Simulation summary

When MgZr$_{2}$ intermetallic (space group No. 12) is calculated with DFT-LDA, the near-Fermi-level density of states (DOS, window half-width ≈ 0.4 eV) is 0.934 states/eV per atom.
We ran r²SCAN on antiperovskite Sr$_{3}$PbO and found that its lowest ω$_{opt}$(Γ) (< 0 if imaginary) is 67.17 cm-1.